{"formula": "tetragonal SnCs2GeBr6", "sg": "P4/m", "case": "(100) in-plane biaxial strain of +2.4%", "xc": "r2SCAN", "hole mass (harmonic mean over directions) [m_e]": 0.067}
{"formula": "cubic ScLu4LiS8", "sg": "F-43m", "xc": "optB88-vdW", "hole mass (harmonic mean over directions) [m_e]": 0.699}
{"formula": "Ge3Si3N8", "sg": "C2", "case": "+2% biaxial strain in the (010) plane, other dimensions held", "xc": "PBEsol", "remark": "doubtful", "hole mass (harmonic mean over directions) [m_e]": 1.414}
{"formula": "tetragonal TiHfSr2O6", "sg": "P4/mmm", "case": "-2% uniaxial strain parallel to [100]", "xc": "PBEsol", "remark": "doubtful", "hole mass (harmonic mean over directions) [m_e]": 1.200}
{"formula": "tetragonal PbGeTi2O6", "sg": "P4/mmm", "xc": "PBE", "hole mass (harmonic mean over directions) [m_e]": 0.424}
{"formula": "monoclinic SnMgO2", "sg": "P21/m", "xc": "LAK", "hole mass (harmonic mean over directions) [m_e]": 1.500}
{"formula": "trigonal Ge2Sc2Se5", "sg": "P-3m1", "xc": "rev-vdW-DF2", "hole mass (harmonic mean over directions) [m_e]": 0.730}
{"formula": "27R-SiC", "case": "(0001) in-plane biaxial strain of +3%", "xc": "r2SCAN", "hole mass (harmonic mean over directions) [m_e]": 0.506, "energy relative to the unstrained cell [meV/atom]": 33.67, "mean in-plane stress, positive in tension [GPa]": 16.49, "measured": "unstrained SiC (phase not stated): hole mass = 1 m_e"}